Computed values

crystal, space group, system, method, remark, result
Sr-Sn compound SrSn, Cmcm, unit cell chosen so that c < a < b, RPBE + Boltzmann transport with electron-phonon scattering, the same calculation in r2SCAN missed its lab check on Hall coefficients for a constant mean free path; so anisotropic that a polycrystal's value can lie far from the mean, "295 K ordinary Hall coeff. (low field, B along a, − for electrons, + for holes) -15.3 ×10⁻¹⁰ m³/C; low-field ordinary Hall constant at 295 K for a field applied along the b direction (positive if hole-like) 15.1 ×10⁻¹⁰ m³/C; ordinary part of the weak-field Hall coefficient at 295 K for H//c (RH < 0 if electron-like) 2.56 ×10⁻¹⁰ m³/C; directionally averaged low-field Hall coefficient R0 at T = 295 K 0.795 ×10⁻¹⁰ m³/C"
Pd-Pb compound PdPb2, I4/mcm, after r2SCAN structural relaxation, r2SCAN + spin-orbit coupling + Boltzmann transport with a constant relaxation time, the same calculation in r2SCAN missed its lab check on Hall coefficients for a constant mean free path; a component's sign depends on the scattering that is assumed, "295 K ordinary Hall coeff. (low field, B along a, − for electrons, + for holes) 0.617 ×10⁻¹⁰ m³/C; ordinary part of the weak-field Hall coefficient at 295 K for H//c (RH < 0 if electron-like) -2.57 ×10⁻¹⁰ m³/C; directionally averaged low-field Hall coefficient R0 at T = 295 K -0.445 ×10⁻¹⁰ m³/C"
Sr-Ag compound SrAg2, Imma, "r²SCAN geometry, a < b < c setting", LAK + Boltzmann transport with a constant relaxation time, the same calculation in r2SCAN missed its lab check on Hall coefficients for a constant mean free path, "295 K ordinary Hall coeff. (low field, B along a, − for electrons, + for holes) -4.39 ×10⁻¹⁰ m³/C; low-field ordinary Hall constant at 295 K for a field applied along the b direction (positive if hole-like) -3.77 ×10⁻¹⁰ m³/C; ordinary part of the weak-field Hall coefficient at 295 K for H//c (RH < 0 if electron-like) -1.92 ×10⁻¹⁰ m³/C; directionally averaged low-field Hall coefficient R0 at T = 295 K -3.36 ×10⁻¹⁰ m³/C"
barium copper arsenide BaCu4As2, R-3m, after r2SCAN structural relaxation, LAK + Boltzmann transport with a constant mean free path, the same calculation in r2SCAN missed its lab check, "295 K ordinary Hall coeff. (low field, B along a, − for electrons, + for holes) -12.8 ×10⁻¹⁰ m³/C; ordinary part of the weak-field Hall coefficient at 295 K for H//c (RH < 0 if electron-like) 7.16 ×10⁻¹⁰ m³/C; directionally averaged low-field Hall coefficient R0 at T = 295 K -6.13 ×10⁻¹⁰ m³/C"
MnP-type zirconium monotelluride, -, "r²SCAN geometry, b < c < a setting", r2SCAN + Boltzmann transport with a constant relaxation time, this method missed its lab check on Hall coefficients for a constant mean free path, "295 K ordinary Hall coeff. (low field, B along a, − for electrons, + for holes) -15.4 ×10⁻¹⁰ m³/C; low-field ordinary Hall constant at 295 K for a field applied along the b direction (positive if hole-like) 16.3 ×10⁻¹⁰ m³/C; ordinary part of the weak-field Hall coefficient at 295 K for H//c (RH < 0 if electron-like) -14.8 ×10⁻¹⁰ m³/C; directionally averaged low-field Hall coefficient R0 at T = 295 K -4.66 ×10⁻¹⁰ m³/C"
rhodium gallium arsenide Rh5Ga2As, Pbam, "r2SCAN-relaxed structure, c < a < b", r2SCAN + spin-orbit coupling + Boltzmann transport with a constant relaxation time, the same calculation in r2SCAN missed its lab check on Hall coefficients for a constant mean free path, "295 K ordinary Hall coeff. (low field, B along a, − for electrons, + for holes) 0.910 ×10⁻¹⁰ m³/C; low-field ordinary Hall constant at 295 K for a field applied along the b direction (positive if hole-like) 2.11 ×10⁻¹⁰ m³/C; ordinary part of the weak-field Hall coefficient at 295 K for H//c (RH < 0 if electron-like) 1.51 ×10⁻¹⁰ m³/C; directionally averaged low-field Hall coefficient R0 at T = 295 K 1.51 ×10⁻¹⁰ m³/C"
Nb5Si3B, P63/mcm, after r2SCAN structural relaxation, r2SCAN + spin-orbit coupling + Boltzmann transport with a constant mean free path, the same calculation in r2SCAN missed its lab check; the mean Hall coefficient's sign depends on the scattering that is assumed, "295 K ordinary Hall coeff. (low field, B along a, − for electrons, + for holes) -1.69 ×10⁻¹⁰ m³/C; ordinary part of the weak-field Hall coefficient at 295 K for H//c (RH < 0 if electron-like) 4.46 ×10⁻¹⁰ m³/C; directionally averaged low-field Hall coefficient R0 at T = 295 K 0.363 ×10⁻¹⁰ m³/C"
La-Sn compound La3Sn4, Cmcm, "r²SCAN geometry, a < b < c setting", r2SCAN + Boltzmann transport with a constant mean free path, this method missed its lab check, "295 K ordinary Hall coeff. (low field, B along a, − for electrons, + for holes) 3.19 ×10⁻¹⁰ m³/C; low-field ordinary Hall constant at 295 K for a field applied along the b direction (positive if hole-like) 15.0 ×10⁻¹⁰ m³/C; ordinary part of the weak-field Hall coefficient at 295 K for H//c (RH < 0 if electron-like) 11.5 ×10⁻¹⁰ m³/C; directionally averaged low-field Hall coefficient R0 at T = 295 K 9.90 ×10⁻¹⁰ m³/C"
Sc-Ni-Sn compound ScNi4Sn, F-43m, after r2SCAN structural relaxation, LAK + Boltzmann transport with a constant mean free path, the same calculation in r2SCAN missed its lab check, ordinary low-field Hall coefficient RH at 295 K (negative for electrons) 1.68 ×10⁻¹⁰ m³/C
Na-Pb compound NaPb3, Pm-3m, after r2SCAN structural relaxation, r2SCAN + Boltzmann transport with a constant relaxation time, this method missed its lab check on Hall coefficients for a constant mean free path, ordinary low-field Hall coefficient RH at 295 K (negative for electrons) -1.04 ×10⁻¹⁰ m³/C
FeSi-type ZrSb, -, after r2SCAN structural relaxation, r2SCAN + Boltzmann transport with a constant relaxation time, this method missed its lab check on Hall coefficients for a constant mean free path; the mean Hall coefficient's sign depends on the scattering that is assumed, ordinary low-field Hall coefficient RH at 295 K (negative for electrons) -0.478 ×10⁻¹⁰ m³/C
C15 YIr2, -, after r2SCAN structural relaxation, r2SCAN + spin-orbit coupling + Boltzmann transport with a constant relaxation time, the same calculation in r2SCAN missed its lab check on Hall coefficients for a constant mean free path; the mean Hall coefficient's sign depends on the scattering that is assumed, ordinary low-field Hall coefficient RH at 295 K (negative for electrons) -15.9 ×10⁻¹⁰ m³/C
Sr-Pd-In compound SrPdIn, Pnma, "r2SCAN-relaxed structure, b < a < c", r2SCAN + Boltzmann transport with a constant mean free path, "this method missed its lab check; the bands' parts of the mean Hall coefficient nearly cancel, so unequal scattering could change even its sign; so anisotropic that a polycrystal's value can lie far from the mean", "295 K ordinary Hall coeff. (low field, B along a, − for electrons, + for holes) 3.10 ×10⁻¹⁰ m³/C; low-field ordinary Hall constant at 295 K for a field applied along the b direction (positive if hole-like) -4.17 ×10⁻¹⁰ m³/C; ordinary part of the weak-field Hall coefficient at 295 K for H//c (RH < 0 if electron-like) 3.04 ×10⁻¹⁰ m³/C; directionally averaged low-field Hall coefficient R0 at T = 295 K 0.658 ×10⁻¹⁰ m³/C"
La-Pd-Ga compound LaPd2Ga2, P4/nmm, after r2SCAN structural relaxation, HSE06 + Boltzmann transport with a constant relaxation time, "the same calculation in r2SCAN missed its lab check on Hall coefficients for a constant mean free path; a lower, magnetic state may exist; the mean Hall coefficient's sign depends on the scattering that is assumed; so anisotropic that a polycrystal's value can lie far from the mean", "295 K ordinary Hall coeff. (low field, B along a, − for electrons, + for holes) 0.551 ×10⁻¹⁰ m³/C; ordinary part of the weak-field Hall coefficient at 295 K for H//c (RH < 0 if electron-like) 1.41 ×10⁻¹⁰ m³/C; directionally averaged low-field Hall coefficient R0 at T = 295 K 0.836 ×10⁻¹⁰ m³/C"
Cu-Ti-Al compound Cu2TiAl, Fm-3m, after r2SCAN structural relaxation, PBEsol + Boltzmann transport with a constant relaxation time, the same calculation in r2SCAN missed its lab check on Hall coefficients for a constant mean free path, ordinary low-field Hall coefficient RH at 295 K (negative for electrons) -2.09 ×10⁻¹⁰ m³/C
LuAg4, I4/m, r2SCAN structure, LAK + Boltzmann transport with a constant relaxation time, the same calculation in r2SCAN missed its lab check on Hall coefficients for a constant mean free path; a component's sign depends on the scattering that is assumed, "295 K ordinary Hall coeff. (low field, B along a, − for electrons, + for holes) 1.04 ×10⁻¹⁰ m³/C; ordinary part of the weak-field Hall coefficient at 295 K for H//c (RH < 0 if electron-like) -1.15 ×10⁻¹⁰ m³/C; directionally averaged low-field Hall coefficient R0 at T = 295 K 0.309 ×10⁻¹⁰ m³/C"
HfIrGe, Pnma, "r2SCAN structure, axes b < a < c", LAK + Boltzmann transport with a constant mean free path, the same calculation in r2SCAN missed its lab check; the mean Hall coefficient's sign depends on the scattering that is assumed, "295 K ordinary Hall coeff. (low field, B along a, − for electrons, + for holes) -1.72 ×10⁻¹⁰ m³/C; low-field ordinary Hall constant at 295 K for a field applied along the b direction (positive if hole-like) 1.18 ×10⁻¹⁰ m³/C; ordinary part of the weak-field Hall coefficient at 295 K for H//c (RH < 0 if electron-like) 0.791 ×10⁻¹⁰ m³/C; directionally averaged low-field Hall coefficient R0 at T = 295 K 0.083 ×10⁻¹⁰ m³/C"
Hg2Cd, I4/mmm, r2SCAN structure, PBEsol + Boltzmann transport with a constant relaxation time, the same calculation in r2SCAN missed its lab check on Hall coefficients for a constant mean free path; the lattice has imaginary phonons at 295 K in one or more functionals; the mean Hall coefficient's sign depends on the scattering that is assumed, "295 K ordinary Hall coeff. (low field, B along a, − for electrons, + for holes) -0.443 ×10⁻¹⁰ m³/C; ordinary part of the weak-field Hall coefficient at 295 K for H//c (RH < 0 if electron-like) 0.028 ×10⁻¹⁰ m³/C; directionally averaged low-field Hall coefficient R0 at T = 295 K -0.286 ×10⁻¹⁰ m³/C"
gamma''-NbNi3, -, -, PBEsol + Boltzmann transport with electron-phonon scattering, the same calculation in r2SCAN missed its lab check on Hall coefficients for a constant mean free path, "295 K ordinary Hall coeff. (low field, B along a, − for electrons, + for holes) 1.62 ×10⁻¹⁰ m³/C; ordinary part of the weak-field Hall coefficient at 295 K for H//c (RH < 0 if electron-like) 2.31 ×10⁻¹⁰ m³/C; directionally averaged low-field Hall coefficient R0 at T = 295 K 1.85 ×10⁻¹⁰ m³/C; Hall mobility μH limited by electron-phonon scattering (T = 295 K, from orientationally averaged quantities) 17 cm²/Vs"
CuTe2, Pa-3, r2SCAN structure, LAK + Boltzmann transport with a constant mean free path, the same calculation in r2SCAN missed its lab check, ordinary low-field Hall coefficient RH at 295 K (negative for electrons) 1.29 ×10⁻¹⁰ m³/C
palladium bismuth sulfide Pd3Bi2S2, I213, after r2SCAN structural relaxation, r2SCAN + spin-orbit coupling + Boltzmann transport with a constant mean free path, the same calculation in r2SCAN missed its lab check, ordinary low-field Hall coefficient RH at 295 K (negative for electrons) 0.022 ×10⁻¹⁰ m³/C
Ni-Ga compound Ni2Ga3, P-3m1, after r2SCAN structural relaxation, r2SCAN + spin-orbit coupling + Boltzmann transport with a constant mean free path, the same calculation in r2SCAN missed its lab check, "295 K ordinary Hall coeff. (low field, B along a, − for electrons, + for holes) 1.73 ×10⁻¹⁰ m³/C; ordinary part of the weak-field Hall coefficient at 295 K for H//c (RH < 0 if electron-like) 3.09 ×10⁻¹⁰ m³/C; directionally averaged low-field Hall coefficient R0 at T = 295 K 2.19 ×10⁻¹⁰ m³/C"
B2 RuAl, Pm-3m, r2SCAN structure, r2SCAN + spin-orbit coupling + Boltzmann transport with a constant relaxation time, the same calculation in r2SCAN missed its lab check on Hall coefficients for a constant mean free path, ordinary low-field Hall coefficient RH at 295 K (negative for electrons) 1.26 ×10⁻¹⁰ m³/C
Ca-Ag compound Ca5Ag3, I4/mcm, after r2SCAN structural relaxation, HSE06 + Boltzmann transport with a constant relaxation time, the same calculation in r2SCAN missed its lab check on Hall coefficients for a constant mean free path, "295 K ordinary Hall coeff. (low field, B along a, − for electrons, + for holes) -9.52 ×10⁻¹⁰ m³/C; ordinary part of the weak-field Hall coefficient at 295 K for H//c (RH < 0 if electron-like) -5.71 ×10⁻¹⁰ m³/C; directionally averaged low-field Hall coefficient R0 at T = 295 K -8.25 ×10⁻¹⁰ m³/C"